First-principles data

We ran r²SCAN on HSE06 geometries on Bi on Si's site in alpha-quartz SiO2 (P3221) (charge 0, spin 1/2, about C1 symmetry, nucleus: Bi with 4 O at 2.02 to 2.11 Å, part of the defect, 2.11 Å from the atom with the most spin) and found that its net unpaired spin inside the atomic Voronoi polyhedron is 0.223 electrons.
We ran PBEsol on HSE06 geometries on the N_O–Mg_In pair in bixbyite indium(III) oxide (charge +1, spin 1/2, on the In site with 6 O at a mean 2.19 Å, about C1 symmetry, nucleus: N with 1 O at 1.37 Å, 2 In at 2.27 to 2.29 Å and 1 Mg at 2.34 Å, part of the defect and with the most spin) and found that its ¹⁴N Fermi contact hyperfine constant is 19.0 MHz, its dipolar hyperfine coupling T of ¹⁴N (A∥ = A_iso + 2T) is 30.7 MHz, its e²Qq/h (¹⁴N) is -5.07 MHz and its net unpaired spin inside the atomic Voronoi polyhedron is 0.613 electrons.
When (0001)-oriented wurtzite Al0.67Sc0.33N between short-circuited titanium-terminated TiN(111) electrodes (film 8 cation planes thick, ordered alloy, zigzag chains of the rarer cation, NaCl-structure TiN coherently strained to the film, abrupt single-domain model, W-substituted first metal plane of the top electrode, P away from the top interface) is calculated with RPBE on r²SCAN+rVV10 geometries (remark: not checked against measurements; the electrode is strained by up to 5.6%; an electrode reconstructed), the Ez in the film (+z along the out-of-plane polarization) is 5.3 MV/cm.
When a wurtzite AlN(0001) film sandwiched between two Pt(111) electrodes under short-circuit boundary conditions (8 cation planes thick, fcc Pt strained to fit the film, abrupt single-domain model, with 1 N removed and 1 O added for each outermost cation at its top interface, polarized toward the top interface) is calculated with PBEsol on r²SCAN+rVV10 geometries (remark: not checked against measurements; an electrode reconstructed), the Ez in the film (+z along the out-of-plane polarization) is -13.6 MV/cm.
We ran RPBE//rev-vdW-DF2 on CH3CH2I* → C2H5* + I* on EtCp-precovered Rh(111) (1.9 EtCp/nm²) (in-plane cell area 1.57 nm²) (remark: not checked against measurements) and found that its energy change of the surface reaction, each species adsorbed on its own is -1.22 eV.
When an S atom (bonded to 2 O, and to Si of the surface) of intact adsorbed SO2 on bare (001) surface of C54-TiSi2 (adsorbate coverage of 0.64 per nm²) is calculated with r²SCAN ΔSCF on r²SCAN+rVV10 geometries (remark: not checked against measurements; the thin slab distorts; the surface is metastable, as it has a lower form; at best metastable, as a reacted form is lower), the S 2p3/2 BE shift from S with 2 bonded O neighbors in SO2 vapor (WF of the adsorbate-free surface added) is -5.79 eV, the initial-state S 2p3/2 binding energy shift (vs. S bound to 2 O in gaseous SO2, work function of the adsorbate-free surface added) is -1.46 eV and the final-state (FS) term of the S 2p3/2 CLS (ref. S bound to 2 O in SO2 gas, adsorbate-free surface WF added) is -4.33 eV.
When the gas-phase protonolysis TS for MoCl2F3 + HF → MoClF4 + HCl (S = 1/2 pathway) is calculated with ωB97X-D3(BJ), the magnitude of ν_imag is 680 1/cm, the Hirshfeld fragment charge (first reactant) is 0.08 e and the integrated spin density on the atoms of reactant 1 is 0.97.
We ran r²SCAN on r²SCAN+rVV10 geometries on a Cl atom (bonded to Ti, and to Zr of the surface; one of 2 alike) of intact adsorbed TiCl4 on hydroxylated monoclinic ZrO2(-111), with 4.5 bridging OH per nm² (coverage 0.75 per nm²) (remark: a bond of the surface opens) and found that its initial-state Bader charge of Cl (no core hole) is -0.69 e, its Bader charge of Cl with the core hole (hole charge included) is -0.01 e, its screening electrons gained by the adsorbate with the core hole (Bader count, which overstates charge transfer) is 0.19 and its initial-state Cl 2p3/2 CLS range over like atoms (max − min) is 0.07 eV.
We ran r²SCAN-D4//rev-vdW-DF2 on the sublimation Mn2(C9H20N3)2(hmds)2(s) → Mn2(C9H20N3)2(hmds)2(g) (C9H20N3 has SMILES CCN(CC)C(=[N-])N(CC)CC) (P-1 phase, molecular solid, 2 formula units in each primitive cell) (remark: the same calculation in rev-vdW-DF2 missed its lab check on differences between like compounds; the crystal's bond lengths may be wrong, to judge by measurements) and found that its static sublimation energy without vibrational contributions is 165.2 kJ mol⁻¹, its Δ_subH at 298 K (approximated by static Δ_subE − 2RT) is 160.3 kJ mol⁻¹ and its D4 dispersion correction to the static sublimation energy is 125.1 kJ mol⁻¹.
When the [Ga(CH2N5)(CH3N5)(OH)2(H2O)] species in an aqueous medium (trigonal bipyramidal, singlet, ligand bound by 2 ring N, protonated at ring N; ligand, in any protonation state: 5-aminotetrazolate) is calculated with ωB97M-V/SMD//B3LYP-D4 with no outer waters, the Ga charge in Knizia's intrinsic atomic orbital scheme is 1.26 e, the IAO charge on the CH3N5 ligand is 0.26 e, the IAO charge on the CH2N5 ligand is -0.59 e, the IAO group charge averaged over the hydroxide ligands is -0.53 e, the net IAO charge on the coordinated water molecule is 0.13 e and the max q_IAO(H) is 0.428 e.
We ran LAK ΔSCF on r²SCAN geometries on a Ga atom (neighbours O at 1.89, 1.90, 2.08 and 2.12 Å; H at 1.63 Å; nearest metal Ga at 2.96 Å; 1.63 Å from the defect) at an O vacancy holding one H (charge -1; as H on metal; the missing O was bonded to 2 Ga and 1 Zn; nearest metals Ga at 1.6 Å, Zn at 1.8 Å, Ga at 3.1 Å, Zn at 3.4 Å and Ga at 3.5 Å) in Ga-Zn-O in the amorphous phase (Ga:Zn at. ratio 2:1) (remark: not checked against measurements; a learned potential made the glass; metals trap two of the electrons; without the cell's charged background, about 0.2 eV higher per unit of positive charge) and found that its Ga 2p core-level binding energy shift relative to the Ga average in the defect-free film is 0.25 eV.
We ran HSE06 on r²SCAN geometries on an O atom (neighbours Ga at 1.83 Å (which has 4 O), Ga at 1.86 Å (4 O), In at 2.17 Å (5 O); 2.64 Å from the defect) at an O vacancy (charge 0; the missing O was bonded to 2 In and 2 Ga; nearest metals Ga at 1.5 Å, In at 1.8 Å, In at 2.2 Å, Ga at 2.5 Å and Ga at 3.7 Å) in amorphous In-Ga oxide (In:Ga = 1:2) (remark: such values missed their lab check; a learned potential made the glass) and found that its nuclear quadrupole coupling constant C_Q of ¹⁷O is 5.73 MHz and its EFG asymmetry parameter η is 0.36.
When an O atom (of a hydroxyl; neighbours In at 2.21 Å (which has 6 O), In at 2.25 Å (6 O), In at 2.30 Å (6 O); H at 1.018 Å; 1.02 Å from the defect) at interstitial H (charge +1; as a hydroxyl; nearest metals In at 2.5 Å, In at 2.6 Å, In at 2.6 Å, In at 2.7 Å and Ga at 2.8 Å) in a-InGaZnO (In:Ga:Zn = 4:1:1) is calculated with LAK ΔSCF on r²SCAN geometries (remark: a learned potential made the glass; without the cell's charged background, about 0.2 eV higher per unit of positive charge), the O 1s core-level binding energy shift relative to the O average in the defect-free film is 1.68 eV.
We ran rev-vdW-DF2 on the reaction HCHO* → HCO* + H* on Ru(0001) precovered with 0.6 p-cymene per nm² (1.59 nm² cell, cymene: p-cymene) and found that its carbon-hydrogen distance in the activated complex (bond being broken) is 1.55 Å, its transition-state imaginary-mode wavenumber with immobile slab atoms, sign dropped is 673 1/cm, its Bader charge on the adsorbate in the transition state (net) is -0.66 e and its zero-point energy correction to the forward activation energy is -0.15 eV.
We ran ωB97M-V/C-PCM//B3LYP-D4 on the Ge–O cleavage reaction GeF3–OSi(OH)3 + H2O2 in water (germanium silicate cluster model, O–O bond unbroken) (microsolvated by 3 extra waters, 1 mol/L etchant, associative route) (remark: this method missed its lab check; no saddle was found, so a constrained structure stands in for it) and found that its free energy of the Ge–O bond-forming transition state TS1 relative to the isolated reactants at 25 °C is 19.6 kJ mol⁻¹.
We ran LC-ωPBE-D3(BJ)/SMD//B3LYP-D4 on aqueous Sc-O scission with H2O2 as the etching species (no O-O cleavage, ScCl2(H2O)-OSc(OH)2(H2O) cluster for Sc2O3) (1 M etchant, 3 more waters treated explicitly, bond from the metal to the incoming group forms first) (remark: this method missed its lab check; includes the metal's uptake of water; the metal may hold too few waters; forms with a further bridge, which can be much lower, were left out) and found that its Gibbs free energy of the reactant complex relative to the separated reactants at 25 °C is -73.9 kJ mol⁻¹, its Gibbs energy change at 25 °C from the separated reactants to the first intermediate (bond uncleaved, metal bearing a new group other than water) is -93.8 kJ mol⁻¹, its G(INT2) − G(separated reactants) at 25 °C (bond intact, new non-aqua ligand on the metal) is -103.6 kJ mol⁻¹, its Gibbs energy of the third transition state relative to the separated reactants (Sc-O forms, Sc-O breaks and H transfer, 25 °C) is -53.7 kJ/mol and its G(product complex) − G(separated reactants) at 25 °C is -81.5 kJ mol⁻¹.